DFT results

We ran HISS on Se_O in quartz (silica) (space group P3221) (μ_tot(q = +2) = 2 μB, μ_tot(q = +1) = 1 μB, q = +1 in a metastable atomic configuration) (remark: the spin is unsure) and found that its generalised configuration coordinate offset ΔQ between the +2 and +1 charge states is 3.10 amu^½ Å and its largest atomic displacement between the +2 and +1 charge states is 0.28 Å.

We ran DD-r2SCAN on Co_i in monoclinic hafnium oxide (space group P21/c) (μ_tot(q = +1) = 2 μB, μ_tot(q = 0) = 1 μB, q = +1 in a metastable atomic configuration) and found that its generalised configuration coordinate offset ΔQ between the +1 and 0 charge states is 4.47 amu^½ Å and its largest atomic displacement between the +1 and 0 charge states is 0.28 Å.

We ran DFT-r2SCAN on Al on Si's site next to a vacancy of Si in diamond cubic Si (space group Fd-3m) (net spin 1 μB at charge 0 and 2 μB at charge -1) (remark: the spin is unsure) and found that its generalised configuration coordinate offset ΔQ between the 0 and -1 charge states is 0.46 amu^½ Å and its largest atomic displacement between the 0 and -1 charge states is 0.03 Å.

We ran DFT-r2SCAN on Pt on Ga's site in beta-Ga2O3 (space group C2/m) (on the Ga site with 6 O neighbours at a mean 2.00 Å, net spin 0 μB at charge +1 and 1 μB at charge 0) and found that its generalised configuration coordinate offset ΔQ between the +1 and 0 charge states is 2.24 amu^½ Å and its largest atomic displacement between the +1 and 0 charge states is 0.28 Å.